r2SCAN ΔSCF on r2SCAN+rVV10 geometries run on amorphous SiO2 with 4.1 OH per nm², Si atom (in C3H7Cl2Si; bonded to C and 2 Cl, and to O of the surface) of the adsorbed product of the step O-H* + Si(nPr)Cl3 → O-Si(nPr)Cl2* + HCl, coverage 0.69 per nm² (remark: not checked against measurements; one small patch, and a learned potential made the glass; the surface is metastable, as it has a lower form; the product may have lower forms) finished: core-level Si 2p3/2 binding-energy shift (relative to Si bonded to C and 3 Cl in gaseous Si(nPr)Cl3) = -0.43 eV, initial-state part of the Si 2p3/2 shift (relative to Si bonded to C and 3 Cl in gaseous Si(nPr)Cl3) = 0.04 eV, final-state (screening) part of the Si 2p3/2 shift (relative to Si bonded to C and 3 Cl in gaseous Si(nPr)Cl3) = -0.47 eV